Calculated properties

PET-MAD-S 1.6 (machine-learned potential) run on Ti2Ta in P6/mmm finished: bulk modulus = 122 GPa
r2SCAN+D3(BJ)-ATM run on CuMg4Pd5 in P4/mmm, #123 finished: density of states within about 0.4 eV of the Fermi level = 0.284 states/eV per atom